Crystal & Symmetry & Method & Remark & Maximum local spin moment [μ_B] \\
\hline
FeMgPO₅ & P1 & r²SCAN-L & - & 3.832 \\
3C-OsBaO₃ & - & HSE & - & 1.151 \\
Ni₂MnS₆ & C2/m & HSE & - & 3.329 \\
Ga9Al17PbP18As9 & Imm2 & r²SCAN & doubtful & 0.030 \\